Calculated properties

Q: What does r²SCAN give for hexagonal Zr₆Ga₂Al (space group P6̄2m)?
A: The mean Bader charge on zirconium atoms is 0.88 e, the mean Bader charge on gallium atoms is -1.78 e and the mean Bader charge on aluminum atoms is -1.74 e.